Computed values

- fluorinated monoclinic HfO2(001), 7.6 nm⁻² bridging F, then 0.9 nm⁻² O swapped for 2 F each, recoil ejection of HfF4 from the surface, kick along the outward normal to the entire HfF4 group with the ligands it shares with neighbours, 3 Hf–O and 3 F–Hf surface bonds, Hf 1.70 Å beneath the top atom, cell area 1.06 nm², 0 K: RPBE on r²SCAN geometries (remark: not checked against measurements) frozen-atom removal energy (to take neutral HfF4 far away with every atom frozen) 8.46 eV